compound & space group & system & method & remark & result \\
\hline
brownmillerite dicalcium aluminate & - & small electron polaron & r²SCAN & the carrier may be free & E_ST 0.49 eV; depth of the level below the bottom of the conduction band 2.31 eV; lattice distortion energy 1.82 eV \\
PuSb2 & Cmce & (001) surface, ending in Sb over Pu & r2SCAN+rVV10 & - & outward relaxation of surface Sb atoms relative to the slab center -0.10 Å \\